Compound & Case & Theory & Remark & Result \\
\hline
entrance-channel complex of the gas-phase MoOF$_4$ + Si(OSiH$_3$)$_3$ → MoF$_4$ + Si(O)(OSiH$_3$)$_3$ reaction & doublet; second reactant: a molecular model of an E′ centre, which is a threefold Si with an unpaired electron; surface modeled: silica & ωB97X-D3(BJ) & - & ΔS(298 K, 1 bar) relative to separated reactants -167.5 J/(mol K); q$_{Hirshfeld}$ (first reactant fragment) 0.05 e; net spin population on the first reactant fragment 0.01 \\
bare Ru(0001) & band of the bend of CH bonded to two C and N (mixed with the rock of CH3 bonded to C; the lower in wavenumber of 2 such; 2 modes per cell) at the reacting site after the step SiH3(NiPr2) → SiH3* + NiPr2*, 1.0 nm² cell & r2SCAN+rVV10 & not checked against measurements; the product may have lower forms & I$_{IR}$ per cell (E ⊥ surface) 0.2 km/mol \\
a-Ga-Sn-O (Ga:Sn = 1:1) containing an H_i defect & hydroxyl form, q = +1, O bound to Ga/Sn at 1.87/2.07 Å, next-closest O to H 1.78 Å away & DFT (r2SCAN) & a learned potential made the glass; this method's wavenumbers just missed their lab check & harmonic ν(O-H) 3480 cm⁻¹; d_O-H 0.977 Å; net Bader charge of H 0.65 e \\
amorphous indium gallium oxide with an atomic In:Ga ratio of 1:1 & O atom (bonded to 2 In and 1 Ga; 2.95 Å from the defect) at an O vacancy (charge 0; the missing O was bonded to 3 In and 1 Ga; nearest metals In at 1.7 Å, Ga at 1.8 Å, In at 2.2 Å, In at 2.6 Å and Ga at 3.0 Å) & HSE06 on r2SCAN geometries & such values missed their lab check; a learned potential made the glass & ¹⁷O quadrupolar coupling constant C_Q 4.23 MHz \\